CuCr2O4 in I41/amd, start: r²SCAN+U by G0W0 from r2SCAN+U with spin-orbit coupling → G0W0 band gap with spin-orbit coupling (r2SCAN+U starting point) 1.51 eV, conduction-band-edge exchange splitting ΔE$_{ex}$ (G₀W₀/r²SCAN+U, with SOC) 1.68 eV